First-principles data

Task: estimate the r2SCAN+rVV10 result for the (010) surface of CdBeS2 in Pna21.
Answer: surface energy 0.62 J/m2

Task: estimate the r2SCAN meta-GGA result for delafossite CuGaO2 in R-3m, #166.
Answer: free path beyond which half of the heat is carried at 300 K by the Boltzmann equation in r2SCAN 120.3 nm and share of the heat-carrying phonons' scattering that is by four-phonon collisions at 300 K by the Boltzmann equation in r2SCAN 15.1 %

Q: What does r2SCAN+rVV10 give for BiAlTeO6 in P312, #149?
A: The density is 6.87 g/cm³, the energy above competing phases is 2 meV/atom and the cohesive energy is 4.78 eV/atom.

Q: What does HSE06 hybrid DFT give for Al2TeS2 in I41md, #109?
A: The calculated least direct gap is 3.63 eV.